According to DFT-r2SCAN, indium gold oxide (InAuO) (Cmme, orthorhombic) (at 6 GPa) has a density of states within about 0.2 eV of the Fermi energy of 0.089 states/eV per atom. According to r2SCAN+rVV10, GdCoNi4 (Cmmm) (+1.5% uniaxial strain along [100]) has a density of states within about 0.2 eV of the Fermi energy of 0.715 states/eV per atom, a spin polarisation of the electronic states near the Fermi level of -55.61 % and a maximum local spin moment of 6.714 μB. At the DFT-PBE level, titanium silicide (TiSi) (Cmmm, orthorhombic) shows a density of states within about 0.2 eV of the Fermi energy of 0.589 states/eV per atom. According to PBE+D3(BJ), intermetallic SrSnPb$_2$ (P4/mmm, tetragonal) (at 0.5 GPa) (remark: doubtful) has a density of states within about 0.2 eV of the Fermi energy of 0.359 states/eV per atom and a Fermi-surface average of v$_F$ of 4.977 10⁵ m/s. According to PW91, ZrNbF6 (Fm-3m) (-0.5% biaxial strain in the (111) plane) has a density of states within about 0.2 eV of the Fermi energy of 1.062 states/eV per atom, an elastic strain energy of 0.029 meV/atom and a mean in-plane stress (negative in compression) of -0.096 GPa. According to DFT-r2SCAN, intermetallic Ti$_9$Nb (P$\bar{6}$m2, hexagonal) has a density of states within about 0.2 eV of the Fermi energy of 1.081 states/eV per atom. According to DFT-PBE, Pb2FeCoO6 (Fm-3m) (at 12 GPa) has a density of states within about 0.2 eV of the Fermi energy of 0.550 states/eV per atom, a spin polarisation of the electronic states near the Fermi level of -6.90 % and a maximum local spin moment of 2.435 μB. At the DFT (LDA) level, Li$_2$Fe$_2$PAs (P4mm, tetragonal) (-2.25% uniaxial strain along [001], other dimensions held) shows a density of states within about 0.2 eV of the Fermi energy of 0.558 states/eV per atom. At the DFT-PBEsol level, BaPbRu2O6 (I-42m) shows a density of states within about 0.2 eV of the Fermi energy of 0.501 states/eV per atom, a spin polarisation of the electronic states near the Fermi level of -8.23 % and a maximum local spin moment of 0.869 μB. According to DFT (LDA), zirconium nitride (ZrN) (P6$_3$/mmc, hexagonal) has a density of states within about 0.2 eV of the Fermi energy of 0.339 states/eV per atom and a Fermi-surface average of v$_F$ of 5.739 10⁵ m/s. According to MS2, titanium niobium nitride (TiNb$_2$N$_3$) (P$\bar{3}$m1, trigonal) has a density of states within about 0.2 eV of the Fermi energy of 0.434 states/eV per atom. According to WC, Co3Ni3Cu2 (Pmm2) (+2% biaxial strain in the (100) plane) has a density of states within about 0.2 eV of the Fermi energy of 1.097 states/eV per atom, a spin polarisation of the electronic states near the Fermi level of -67.57 % and a maximum local spin moment of 1.711 μB. At the r2SCAN+rVV10 level, Eu$_2$TeSe (R$\bar{3}$m, rhombohedral) (remark: doubtful) shows a density of states within about 0.2 eV of the Fermi energy of 0.487 states/eV per atom and a spin polarisation of the electronic states near the Fermi level of 89.15 %. At the DFT-r2SCAN level, SnZr$_2$CGe$_2$ (I$\bar{4}$m2, tetragonal) (-4.5% biaxial strain in the (001) plane) shows a density of states within about 0.2 eV of the Fermi energy of 0.443 states/eV per atom, an elastic strain energy of 22.31 meV/atom and a mean in-plane stress (negative in compression) of -3.141 GPa. At the DFT (LDA) level, tantalum niobium selenide (TaNbSe$_5$) (I4mm, tetragonal) shows a density of states within about 0.2 eV of the Fermi energy of 0.528 states/eV per atom. At the DFT-PBEsol level, Nb$_2$V$_2$CN$_3$ (Imm2, orthorhombic) (-3% uniaxial strain along [001]) shows a density of states within about 0.2 eV of the Fermi energy of 0.471 states/eV per atom, an elastic strain energy of 12.93 meV/atom and an axial stress under uniaxial loading (tensile positive) of -14.08 GPa.